MgAl2O4 spinel (space group Fd-3m), Au on Al's site | HSE (remark: this charge state isn't settled) | closest gold–oxygen distance, charge state +2 1.97 angstrom | Au off-site displacement, q = +2 0.01 angstrom | closest gold–oxygen distance, charge state +1 1.99 angstrom | Au off-site displacement, q = +1 0.00 angstrom | closest gold–oxygen distance, charge state 0 2.00 angstrom | Au off-site displacement, q = 0 0.00 angstrom
the reaction MoO2Cl2* + SiI3* → MoO2Cl* + SiClI3* on Si-terminated Mo5Si3(110) | r²SCAN+rVV10//rev-vdW-DF2 (remark: the same calculation in rev-vdW-DF2 missed its lab check; close to its periodic image, so may depend on the cell's size; the barrier may be far too high, as the top wasn't joined to the reactant; no saddle, as the path falls straight to the products) | E_max(proposed path) − ΣE(separately adsorbed reactants) 0.73 eV
Mo diffusion along the symmetrical [11̄0] tilt boundary (Σ = 3, (111) boundary plane) in face-centred cubic Rh | GGA-PBEsol (remark: the same calculation in r2SCAN missed its lab check) | Mo_Rh–V_Rh pair migration barrier along [11̄0] 2.07 eV | Mo_Rh–V_Rh pair migration barrier along [112̄] 2.07 eV
amorphous mixed oxide of indium, gallium and zinc in the atomic proportions 3:1:1, H atom (of a hydroxyl; nearest O at 0.979 and 2.14 Å; its O has Ga at 1.90 Å (which has 4 O), In at 2.25 Å (6 O)) at interstitial H (charge -1; as a hydroxyl; nearest metals Ga at 2.5 Å, In at 2.6 Å, In at 2.6 Å, Ga at 2.6 Å and In at 3.1 Å) | r²SCAN (remark: such values missed their lab check, which had only other elements; a learned potential made the glass; metals trap two of the electrons, and in HSE06 such forms are almost never as stable as charge +1) | C_Q (e²qQ/h) of ²H 0.253 MHz | quadrupole asymmetry parameter η 0.07
SiO2 on Si(111) (model 2), O atom (bonded to 2 Si at 1.61 to 1.66 Å with an angle of 140°; 3.8 Å from the defect's centre; at the interface) at a Si dangling bond (backed by three Si, a centre of the Pb family) (charge 0; spin moment 1 μB; 1.6 Å into the Si from the interface) in a stack | PBEsol ΔSCF on HSE06 geometries (remark: atoms' shifts narrowly missed their lab check; one small model of the interface; the mean of any spin-split line) | ΔE_B(O 1s) relative to the same atom in the defect-free system -0.01 eV
gaseous Pt(OH)(acac), name: (acetylacetonato)(hydroxo)platinum | binary-encounter-Bethe (BEB) theory on G0W0 levels//ωB97X-D3(BJ) (remark: not checked against measurements) | electron-impact total ionization cross section (TICS) at 10 eV 0.562 Å² | electron-impact total ionization cross section (TICS) at 12 eV 1.85 Å² | electron-impact total ionization cross section (TICS) at 15 eV 4.30 Å² | electron-impact total ionization cross section (TICS) at 20 eV 9.48 Å² | electron-impact total ionization cross section (TICS) at 30 eV 17.0 Å² | electron-impact total ionization cross section (TICS) at 50 eV 23.5 Å²
GaN, Fe_Ga-Liᵢ pair, charge +1, spin 5/2, about Cs symmetry, nucleus: Fe with 4 N at 1.96 to 1.99 Å, part of the defect and with the most spin | HSE (remark: transition-metal guests' couplings missed their lab check; the orbital term is left out, and may be large) | ⁵⁷Fe hyperfine principal value of smallest magnitude -15.5 MHz | ⁵⁷Fe hyperfine principal value of intermediate magnitude -15.6 MHz | largest-magnitude principal component of A(⁵⁷Fe) -15.7 MHz | core contribution to A_iso(⁵⁷Fe) -27.4 MHz
polar orthorhombic (Pca21) HfO2 with La on 6.25% of the cation sites and Nb on 6.25% of the cation sites, clamped to the polar phase's (001) plane at +2% biaxial strain, in its own lowest orientation, one quasi-random Hf28La2Nb2O64 cell | DFT-LDA (remark: not checked against measurements) | calculated bandgap (counting any defect levels) 3.1 eV